molybdenum (Mo) in #229, free-standing (100) slab, 0.63 nm thick,, thickness: 4 atomic layers, adsorbate: F (ordered, top side only), coverage: 10.1 atoms/nm² by RPBE on rescaled r2SCAN geometries → DOS at E_F per conductor atom 0.689 states/(eV atom)